Calculated properties

formula; space group; system; functional; remark; result
N vacancy near the interface of SiO2 on Si3N4 (model 2); -; 3-coordinated site (all Si) in amorphous Si₃N₄, 1.2 Å away from interface 2; TASK; "one site in one model; shallow levels aren't counted; the defect moves or rebonds away from this site"; "stable charge state at the a-Si₃N₄ VBM 1 e; stable charge state with the Fermi level at the conduction band minimum of a-Si₃N₄ -1 e"
Ni2Si; Pnma; interstitial Ni; RPBE + transition-state theory with r2SCAN vibrations; the same calculation in r2SCAN missed its lab check on diffusion in compounds; log₁₀ of the defect's own diffusivity parallel to c (cm²/s, not multiplied by defect concentration) at 300 °C -4.0
ZrN; Fm3̄m; freestanding 1.13 nm (110) film, 7-atomic-layer-thick film; r²SCAN; magnetic here, unlike the bulk, perhaps spuriously; "largest local magnetic moment on any atom 0.27 μ_B; minimum local magnetic moment (negative if antiparallel to the largest) -0.01 μ_B; net magnetic moment per 14-atom cell (sum of atomic moments) 0.55 μ_B"
bare Rh(111) surface; -; band of the umbrella of CH3 bonded to C (2 modes per cell) at the reacting site after the step ZnEt2 → ZnEt* + Et*, supercell cross-section 1.0 nm²; r2SCAN+rVV10; "not checked against measurements; the product may have lower forms"; per-cell infrared absorption intensity for light polarized normal to the surface 3.3 km/mol
bare CoSi2(111), ending in a Si-Co-Si trilayer; -; ordered monolayer of the amine C8H19N (R-NH2 → RNH2*, R = octyl); optB88-vdW on rev-vdW-DF2 geometries; "not checked against measurements; a small difference, which magnifies errors; at one density or more, not every molecule is bonded to the surface"; "differential reaction energy per molecule from 3.28 to 4.10 molecules/nm² (negative = favorable) -1.4 eV; differential reaction energy per molecule from 4.10 to 5.47 molecules/nm² (negative = favorable) 0.1 eV"
V_O with added N near the a-Al₂O₃/a-InGaZnO₄ interface; -; distance from interface 1 into the amorphous Al₂O₃: 0.6 Å; HISS; "one site in one model; the passivant doesn't stay bonded at the defect; includes a wider rearrangement of the stack; an unsure charge correction; its depth differs with its charge; the same calculation in HSE06 missed its lab check"; Et − Ev (+5/-1), a-InGaZnO₄ 2.47 eV
alpha-quartz SiO₂; P3₂21; Li–Mg defect pair (Liᵢ–Mg_Si), charge state -1; r²SCAN; -; "avg. Bader charge (2 O sites, 1.4 Å from defect center) -1.60 e; avg. Bader charge (2 Si sites, 2.8 Å from defect center) 3.21 e; avg. Bader charge (2 O sites, 2.8 Å from defect center) -1.59 e; avg. Bader charge (2 O sites, 3.2 Å from defect center) -1.63 e; avg. Bader charge (2 O sites, 3.7 Å from defect center) -1.63 e; avg. Bader charge (2 Si sites, 3.7 Å from defect center) 3.21 e"
amorphous In-Ga oxide (In:Ga = 1:2); -; "O atom (bonded to 1 In and 2 Ga; 3.14 Å from the defect) at an O vacancy holding one H (charge -1; as H on metal; the missing O was bonded to 1 In and 2 Ga; nearest metals Ga at 1.5 Å, In at 1.6 Å, Ga at 2.3 Å, Ga at 3.3 Å and In at 3.4 Å)"; r²SCAN; "not checked against measurements; a learned potential made the glass; metals trap two of the electrons, and in HSE06 such forms are almost never as stable as charge +1; without the cell's charged background, about 0.2 eV higher per unit of positive charge; with the core hole its sign may differ"; "initial-state O 1s binding energy relative to the average for oxygen in the defect-free film 0.27 eV; O 1s binding energy shift without final-state effects, relative to the same atom in the absence of the defect -0.26 eV"
amorphous In-Zn-O with In:Zn = 1:3; -; O atom (bonded to 1 In and 3 Zn at 1.97 to 2.22 Å), defect-free quenched configuration #6; LAK on r2SCAN geometries; "such values missed their lab check; a learned potential made the glass"; ¹⁷O QCC (C_Q) -2.73 MHz
clean C54-TiSi₂(001); -; "surface Si atom (bonded to Si and Ti, and to N and Co of the adsorbate; 0.3 Å above the adsorbate-free surface's top heavy atom) beside reacted Co(CO)3(NO) (split into C3CoO3 (on Si and Ti), N (on Si and Ti) and O (on Si and Ti)), adsorption density 0.64 nm⁻²"; RPBE ΔSCF on r2SCAN+rVV10 geometries; "its lab check passed, but had no case like this; the thin slab distorts; the surface is metastable, as it has a lower form; other products may be lower"; "Si 2p3/2 binding energy (referenced to the Fermi level, calibrated to one measured line) 100.16 eV; Si 2p3/2 binding energy shift relative to the substrate peak 1.08 eV"
wurtzite AlN; P63mc; Hf on Al's site next to S on N's site, charge 0, spin 1, about C3v symmetry, nucleus: Al with 4 N at 1.89 to 1.93 Å, 4.39 Å from the atom with the most spin; DD-PBE0 on HSE06 geometries; the isotropic part lacks core polarization; "²⁷Al Fermi contact coupling A_iso -2.05 MHz; ²⁷Al anisotropic hyperfine constant b (A∥ = a + 2b) -0.12 MHz"
pristine Pt(111); -; ordered monolayer of the phosphonic acid C18H39O3P (R-PO(OH)2 → RPO3* + H2, R = octadecyl), molecules packed at 3.75 per nm², 1 to a cell; rev-vdW-DF2; not checked against measurements; "energy change per molecule on reaction of the gas with the uncoated surface (negative if energy is released) -1.26 eV; areal reaction energy ΔE/A (uncoated surface and gas as reference, ΔE < 0 favorable) -4.7 eV/nm²; work function of the bare surface 5.99 eV"
diamond cubic Si; Fd3̄m; Na–C defect pair (Naᵢ–C_Si), spin magnetic moments of 1 and 0 μB in charge states 0 and -1, respectively; HSE; "one charge is never the lowest (negative U); the pair isn't bound at some charges"; "(-/0) CTL above the VBM 0.72 eV; (-/0) CTL below the CBM 0.42 eV"
amorphous In-Ga-Zn oxide (In:Ga:Zn = 1:4:1); -; "O atom (bonded to 1 In, 1 Ga and 1 Zn; 3.43 Å from the defect) at an O vacancy (charge +2; the missing O was bonded to 1 In and 2 Ga; nearest metals Ga at 2.6 Å, In at 2.6 Å, Ga at 2.8 Å, Ga at 3.0 Å and Ga at 3.2 Å)"; r²SCAN; "not checked against measurements; a learned potential made the glass; without the cell's charged background, about 0.2 eV higher per unit of positive charge; with the core hole its sign may differ"; "initial-state O 1s binding energy relative to the average for oxygen in the defect-free film -0.07 eV; O 1s binding energy shift without final-state effects, relative to the same atom in the absence of the defect 0.35 eV"
otherwise clean Si(001)(2×1); -; reaction CH3* + H* → CH4(g) (recombinative desorption) at facing atoms of two dimer rows (Si-CH3 and Ge-H), slab area 2.36 nm² per cell; transition-state theory on r2SCAN+rVV10; "this method missed its lab check on barriers; a bare dimer is flat rather than buckled in some state; a spin crossing wasn't calculated"; "common logarithm of the barrier-crossing rate coefficient in s⁻¹ at 400 °C -5.5; common logarithm of the barrier-crossing rate coefficient in s⁻¹ at 600 °C -1.2; common logarithm of the barrier-crossing rate coefficient in s⁻¹ at 800 °C 1.6; common logarithm of the barrier-crossing rate coefficient in s⁻¹ at 1000 °C 3.5"
amorphous In-Ga oxide (In:Ga = 3:1); -; "In atom (bonded to 5 O and 1 H; to 6 O without the defect; 2.12 Å from the defect) at an O vacancy holding one H (charge +1; as H on metal; the missing O was bonded to 4 In; nearest metals In at 2.2 Å, In at 2.3 Å, In at 2.3 Å, In at 2.4 Å and In at 3.6 Å)"; r²SCAN; "not checked against measurements; a learned potential made the glass; without the cell's charged background, about 0.2 eV higher per unit of positive charge; with the core hole its sign may differ"; "initial-state In 1s binding energy relative to the average for indium in the defect-free film 0.66 eV; In 1s binding energy shift without final-state effects, relative to the same atom in the absence of the defect 0.27 eV"
Re single atom on a free-standing 1H-WSe₂ monolayer with a single O-for-Se substitution in the top Se layer; -; at the highest point of the minimum-energy path through the sheet; r2SCAN+rVV10; -; "out-of-plane position relative to the sheet center plane -0.13 Å; Bader charge of Re 0.55 e; Hirshfeld atomic spin moment, Re 0.40 μ_B; total magnetic moment 1 μ_B; shortest Re–O interatomic distance 2.23 Å; shortest Re–W interatomic distance 2.44 Å"
cell of 16 MgO formula units in the NaCl structure with 6 Be substituting for Mg; -; single-domain crystal at 0 K modeled by one zero-stress SQS, strain held fixed, space group P1, pseudocubic lattice constants a ≤ b ≤ c; LDA; "the same calculation in r2SCAN+rVV10 missed its lab check; the rock-salt cell is probably only metastable; the rock-salt cell is far from its ideal form; r2SCAN+rVV10 misses the rise in permittivity seen in real (Be,Mg)O films"; "avg. static dielectric constant κ 9.61; static relative permittivity along the a axis 7.15; static dielectric constant along b 14.6; static permittivity εc 7.06"
rhombohedral LaAlO3; R-3c; Hf on Al's site, in its lowest form at each charge; DD-r2SCAN; "rough, as the host's stress is far from linear; not checked against measurements"; "minimum eigenvalue of the elastic dipole tensor P(q = +1), electron chemical potential at the VBM (positive for a defect that expands the host) 19.5 eV; intermediate principal value of the elastic dipole tensor (positive = expansive) for charge state +1, Fermi level at the VBM 21.8 eV; highest elastic dipole principal value for the defect with charge +1, Fermi level at the top of the valence band (expansion positive) 21.8 eV"
the reaction Ir(MeCp)(chd)* → Ir(cyclo[CH2CHCHCHCHCH])(MeCp)* + H* on Ir(211) precovered with 1.6 (MeCp) per nm²; -; 1.82 nm² cell, chd: 1,3-cyclohexadiene; r2SCAN+rVV10//rev-vdW-DF2; the same calculation in rev-vdW-DF2 missed its lab check on clean surfaces' barriers; ETS − E(gas-phase reactant) -3.02 eV
cubic BAs; F4̄3m; Ti at the B position, spin magnetic moments of 1 and 2 μB in charge states 0 and -1, respectively; r²SCAN; such barriers missed their lab check, and real ones can be far lower; "classical e⁻ capture barrier (CCD curve crossing, q_initial = 0) 0.82 eV; Marcus electron-capture barrier, q = 0 0.80 eV"
the reaction CHCCH* → CHC* + CH* on Ni/Si-terminated NiSi(111) precovered with 13.0 O per nm²; -; 1.16 nm² cell; harmonic transition-state theory on rev-vdW-DF2; "this method missed its lab check on clean surfaces' barriers; the surface itself rearranges; the layer rearranges into a lower form than its reference; the layer has a lower arrangement that the search missed; the barrier may be too high, as the path starts above the reactants' lowest state; counts from the reactant's rearranged layer; the top may be too high, as its layer is in a higher form than the reactant's; may include a further rebuilding of the surface"; "lg(k_fwd/s⁻¹) at 200 °C -11.1; lg(k_fwd/s⁻¹) at 300 °C -6.8; lg(k_fwd/s⁻¹) at 400 °C -3.8"
Ru(0001) + 1/4 ML O (hcp hollows, 2×2); -; "gain peak (mostly the rock of CH3 bonded to N; the 3rd highest in wavenumber of 3 such) in the infrared difference spectrum (after less before, reacting groups only, field normal to the surface, 20 cm-1 line width) of the step Ti(NMe2)4 → Ti(NMe2)3* + NMe2*, supercell cross-section 1.0 nm²"; r2SCAN+rVV10; "such values missed their lab check in r2SCAN+rVV10; the product may have lower forms"; wave number (harmonic) 1066 cm⁻¹
fluorinated β-Ga₂O₃(010) with 11.6 F/nm²; -; "ligand transfer F* + AlCl(CH3)2 → CH3* + AlFCl(CH3), which hands CH3 to a top Ga atom (originally bonded to 3 F and 2 O; already with 2 CH3 in place of as many F; already 2.8 Å from its original site), 1.37 nm^2 surface supercell"; r2SCAN+rVV10; "not checked against measurements; other bonds change too; the surface is metastable, as it has a lower form"; ΔE_rxn (separated reactants → separated products) -0.34 eV